crystal	symmetry	case	theory	result
SnPtS2Se2	P3m1	uniaxial strain ∥ [1-100]: +1.2%	r2SCAN+D3(BJ)	lattice constant a 3.710 Å; lattice constant c 22.98 Å; density 6.545 g/cm³; mean distance to the nearest neighbour 2.530 Å; shortest distance from Sn to its first shell of neighbours 2.571 Å; longest distance from Sn to its first shell of neighbours 2.687 Å
PdPt2Te3	Cmc21	under biaxial strain of -2% in the (001) plane	DFT (PBE)	lattice constant a 4.172 Å; lattice constant b 21.79 Å; lattice constant c 5.816 Å; density 11.05 g/cm³; mean distance to the nearest neighbour 2.783 Å; shortest distance from Pd to its first shell of neighbours 2.785 Å